Simulation summary

With HSE06, we obtain for Sb5Se5S2(100) in C2/m, no. 12 (film thickness 19.7 Å) (remark: doubtful: it includes the strain energy of another functional's geometry) a surface formation energy of 0.2 J/m2. With SOGGA, we obtain for a neutral Zn interstitial in Sr3Pt7Zn2 in C2/m (48-atom cell, from the pure elements) (remark: doubtful: it includes the strain energy of another functional's geometry) a defect formation enthalpy ΔHf of 2.1 eV.